Simulation summary

Calculations on Ag$_{7}$Cu (C2/m, No. 12) with EAM (force field) yield a V/N of 16.5 A^3/atom.
With HSE06, we obtain for Hf$_{4}$N$_{4}$Zr (I4/m, No. 87) a formation energy from the elements of -1.63 eV atom⁻¹.
With r2SCAN, we obtain for C$_{3}$CrTa$_{3}$W$_{2}$ (P3m1, No. 156) a K$_{0}$ of 286 GPa.
With PET-OMat-S (machine-learned potential), we obtain for AlCoSr$_{2}$ (R3m, No. 160) a K$_{0}$ of 30 GPa.
Calculations on NbCoNiAl (F-43m) (-1.5% biaxial strain in the (001) plane) with PBEsol yield an electronic DOS in a window of about ±0.2 eV centered on the Fermi energy of 0.999 states/eV per atom, a ⟨v$_{F}$⟩ of 2.035 10⁵ m/s, a spin polarisation in the vicinity of the Fermi level of -23.07 %, a max. atomic spin moment m$_{s}$ of 0.472 Bohr magnetons, an E$_{MAE}$ (easy axis > 0) of -0.002 meV/atom and a magneto-crystalline anisotropy energy (MAE) per volume (positive values favour an easy axis) of -0.020 MJ/m³.
With PBEsol, we obtain for NNb$_{2}$Zr (P4/nmm, No. 129) a formation energy from the elements of -0.92 eV atom⁻¹.
Calculations on C$_{4}$H$_{12}$Cl$_{2}$CuN$_{20}$ (P4nc, No. 104) with HISS yield a max. atomic spin moment m$_{s}$ of 0.783 Bohr magnetons.
Calculations on Al$_{4}$Pt$_{2}$TiW (Pmm2, No. 25) with PBEsol yield a V/N of 15.0 A^3/atom.
With MACE-MPA-0 (machine-learned potential), we obtain for Al$_{3}$Mn$_{2}$Ni (P4/mmm, No. 123) a formation energy from the elements of -0.42 eV atom⁻¹.
With LDA, we obtain for Na2BePbP2 (P3m1) (-1% biaxial strain in the (0001) plane) a V/N of 20.4 A^3/atom.
With GAM, we obtain for Ge2Zn2S3Te (Cm) (on the lattice of Ge2Sn2S3Te) a calculated smallest valence-to-conduction band gap at the same k-point of 1.070 eV.
With PBEsol+DMFT, we obtain for Ge$_{5}$Nb$_{2}$SiTa (C2, No. 5) ((001)-plane biaxial strain: +2.4%, cell clamped out of plane) a largest long-lived d-shell local moment in the paramagnetic state of 0.029 Bohr magnetons, a maximum equal-time d-shell moment of 1.730 Bohr magnetons and a m*/m$_{band}$ of 1.054.
Calculations on wurtzite MgS with TASK yield a calculated E$_{gap}$ of 6.03 eV.
With rVV10, we obtain for C$_{14}$H$_{10}$Br$_{4}$FeS$_{9}$ (P-1, No. 2) (at 2 GPa) a lowest Γ-point phonon frequency excluding acoustic modes (imaginary reported as negative) of 10.01 1/cm.
With PBEsol, we obtain for Co$_{4}$Pt$_{2}$TaTi (Pmm2, No. 25) a unit-cell parameter a of 3.733 angstrom, a unit-cell parameter b of 3.767 angstrom, a c-axis length of 7.214 angstrom, a calculated density of 13.99 g/cm³ and an average nearest-neighbor distance of 2.540 angstrom.
With r2SCAN, we obtain for F$_{6}$NiSb (R-3, No. 148) (at 3 GPa) a volumetric change of -10.05 %.
Calculations on AuBaMgSi$_{2}$ (I-4m2, No. 119) with MACE-MPA-0 (machine-learned potential) yield a V/N of 22.4 A^3/atom.
With r²SCAN+D3(BJ), we obtain for NbS$_{2}$ (P-6m2, No. 187) (at 3 GPa) a V/N of 19.6 A^3/atom.
Calculations on C$_{4}$H$_{6}$Cl$_{10}$Ge$_{4}$ (P-1, No. 2) with rVV10 yield a calculated E$_{gap}$ of 3.39 eV.
With HSE06, we obtain for CdO$_{4}$Sc$_{2}$ (Fd-3m, No. 227) (at 4 GPa) a calculated E$_{gap}$ of 4.58 eV.
With r2SCAN, we obtain for Cd6SSe4Te (P3m1) a V/N of 23.4 A^3/atom.
With RPA@r²SCAN, we obtain for W2ReS6 (P-6m2) a formation energy from the elements of -0.76 eV atom⁻¹.
With PBEsol, we obtain for Ag$_{5}$SeTe$_{2}$ (C2/c, No. 15) (-2.4% (001) biaxial strain) a V/N of 23.9 A^3/atom.
With PBEsol, we obtain for AsIn$_{2}$Sb (P-4m2, No. 115) (+1% axial strain in the [110] direction) a strain energy of 0.292 meV/atom and a uniaxial stress (+ tensile, − compressive) of 0.360 GPa.
Calculations on KO$_{6}$PbTa$_{2}$ (Fm-3m, No. 225) (+1% axial strain in the [110] direction) with PBEsol yield an electronic DOS in a window of about ±0.2 eV centered on the Fermi energy of 0.246 states/eV per atom, a strain energy of 0.719 meV/atom and a uniaxial stress (+ tensile, − compressive) of 1.913 GPa.
Calculations on Ca6AlSnO2 (Fm-3m) with SCAN yield a calculated E$_{gap}$ of 0.00 eV.
With HSE06+D3(BJ), we obtain for C14H8CuP6O2 (P-1) (at 3 GPa) an electronic DOS in a window of about ±0.4 eV centered on the Fermi energy of 0.073 states/eV per atom.
With rVV10, we obtain for C$_{12}$Cl$_{8}$N$_{4}$O$_{2}$ (C2/m, No. 12) a m$_{h}$* (harmonic average over directions) of 1.892 mₑ.
Calculations on AsCoSc$_{2}$ (Amm2, No. 38) (+1.2% (010) biaxial strain) with r2SCAN yield a unit-cell parameter a of 3.931 angstrom, a unit-cell parameter b of 3.549 angstrom, a c-axis length of 10.04 angstrom, a calculated density of 5.306 g/cm³, an average nearest-neighbor distance of 2.618 angstrom and a minimum first-shell coordination distance d$_{min}$ of As of 2.516 angstrom.
With HSE06, we obtain for Ge$_{3}$Ni$_{5}$Pd (Amm2, No. 38) (remark: doubtful: it relaxed to a cell whose proportions differ from the given one's by over 8%) an electronic DOS in a window of about ±0.2 eV centered on the Fermi energy of 0.193 states/eV per atom.
Calculations on CdHgS$_{4}$Zn$_{2}$ (Ama2, No. 40) with LDA (remark: doubtful: it includes the strain energy of another functional's geometry) yield a formation energy from the elements of -0.67 eV atom⁻¹.
With MACE-MPA-0 (machine-learned potential), we obtain for Ir$_{2}$MgS$_{6}$ (Cmmm, No. 65) a lowest Γ-point phonon frequency excluding acoustic modes (imaginary reported as negative) of -63.28 1/cm.